Calculated properties

| Compound | Symmetry | Method | Result |
|---|---|---|---|
| Li3AlN2 | I-42d | the Bethe-Salpeter equation (on r2SCAN's bands) | BSE binding energy of the lowest singlet exciton 0.251 eV |
| NaHgBi | P63mc | r²SCAN | E_form -0.28 eV atom⁻¹ |